DFT results

| crystal | symmetry | method | result |
|---|---|---|---|
| Fe$_3$(P$_2$O$_7$)$_2$ | P1, #1 | r²SCAN+U | average Bader charge of Fe 1.87 e; average Bader charge of P 3.89 e; average Bader charge of O -1.51 e |
| Ca$_2$CuZn$_4$Ga$_3$ | P$\bar{4}$m2, #115 | r²SCAN | absolute value of the nuclear quadrupole coupling constant of copper 3.42 MHz; maximum copper nuclear quadrupole resonance (NQR) frequency 1.71 MHz |
| ZrNi2P2 | P-3m1 | r²SCAN | incompressibility 170 GPa |
| C28H22N8O6 | P-1 | r²SCAN+rVV10 | effective mass of electrons 14.00 m0 |